First-principles data

Cu2HfP2 (space group P-3m1), pressurized to 2 GPa by DFT-PBEsol => volume 14.6 Å³/atom